r²SCAN+rVV10 gives SiTe2 (space group Pa-3) a ρ_calc of 6.088 g/cm^3, a nearest-neighbor distance averaged over all atoms of 2.775 Å, a unit cell dimension a of 6.761 Å and a closest interatomic contact involving silicon of 2.775 Å. In the lab, SiTe2 (phase not stated) shows a density of 4.39 g/cm³.